{"compound": "a-HfO2 slab with 6.7 surface OH per nm²", "system": "reaction Si3H8 → SiH2(SiH3)* + SiH3*, at a gas pressure of 10 Pa, in a 1.19 nm² simulation cell", "method": "transition-state theory on optB88-vdW//r2SCAN+rVV10", "remark": "r2SCAN+rVV10 missed its lab check on sticking probabilities; a higher saddle may lie on the way; a lower path may exist; one patch of a glass that a learned potential made; other bonds change too; with estimated vibrations", "log10 of the rate constant from the adsorbed state in s⁻¹ at 250 °C": -0.4}
{"compound": "bare tungsten(110)", "system": "reaction [C2H6N]* + Hf(MeCp)2Me2 → Me* + [C2H6N]Hf(MeCp)2Me (Hf(MeCp)2Me2 = dimethylbis(methylcyclopentadienyl)hafnium) at a full inhibitor layer of bis(dimethylamino)dimethylsilane (bound by SiMe2(NMe2)2 → SiC4H12N* + C2H6N*; 1.3 per nm²), at a gas pressure of 10 Pa, in a 1.48 nm² simulation cell", "method": "transition-state theory on optB88-vdW//r2SCAN+rVV10", "remark": "not checked against measurements; from a constrained structure, not a true saddle; with estimated vibrations", "log10 of the rate constant from the adsorbed state in s⁻¹ at 250 °C": -15.4}
{"compound": "TiN(111) capped by 1 ML O in the next-layer N positions, with one in three O bearing H", "system": "reaction Ru(C6H6)(chd) → C12H13Ru* + H* (by C-H scission; Ru(C6H6)(chd) = (benzene)(1,3-cyclohexadiene)ruthenium), at a gas pressure of 10 Pa, in a 0.93 nm² simulation cell", "method": "transition-state theory on rev-vdW-DF2//r2SCAN+rVV10", "remark": "this method missed its lab check on sticking probabilities; a higher saddle may lie on the way; a structure isn't fully relaxed; other bonds change too; with estimated vibrations", "log10 of the rate constant from the adsorbed state in s⁻¹ at 250 °C": -13.2}
{"compound": "bare copper(111)", "system": "reaction [C3H2N2]H* + Ru(EtCp)2 → [C3H2N2]Ru(EtCp)* + EtCpH (Ru(EtCp)2 = bis(ethylcyclopentadienyl)ruthenium) at a full inhibitor layer of imidazole (bound by imidazole → C3H3N2* + ½ H2; 6.1 per nm²), less one molecule per cell,, at a gas pressure of 10 Pa, in a 1.48 nm² simulation cell", "method": "transition-state theory on optB88-vdW//r2SCAN+rVV10", "remark": "not checked against measurements; a higher saddle may lie on the way; a spectator ligand has slipped on or left its metal; an unconfirmed saddle; with estimated vibrations", "log10 of the rate constant from the adsorbed state in s⁻¹ at 250 °C": -19.6}
{"compound": "a-SiO2 slab with 4.1 surface OH per nm²", "system": "reaction O-[C3H9Si]* + AlH3(NMe3) → O-AlH2(NMe3)* + [C3H9Si]H (AlH3(NMe3) = trihydrido(trimethylamine)aluminium) at a full inhibitor layer of (dimethylamino)trimethylsilane (bound by SiMe3(NMe2) + H* → SiC3H9* + C2H7N; 2.8 per nm²), at a gas pressure of 10 Pa, in a 1.45 nm² simulation cell", "method": "transition-state theory on ωB97M-V//r2SCAN+rVV10", "remark": "not checked against measurements; one patch of a glass that a learned potential made; the slab has a lower form; with estimated vibrations", "log10 of the rate constant from the adsorbed state in s⁻¹ at 250 °C": 1.8}
{"compound": "bare ruthenium(0001)", "system": "reaction Co(iPr-amd)2 → Co(iPr-amd)* + iPr-amd* (Co(iPr-amd)2 = bis(N,N'-diisopropylacetamidinato)cobalt), at a gas pressure of 10 Pa, in a 1.57 nm² simulation cell", "method": "transition-state theory on rev-vdW-DF2//r2SCAN+rVV10", "remark": "this method missed its lab check on sticking probabilities; a higher saddle may lie on the way; crowded by its periodic images; the adsorbed molecule has a nearly broken bond; with estimated vibrations", "log10 of the rate constant from the adsorbed state in s⁻¹ at 250 °C": 10.5}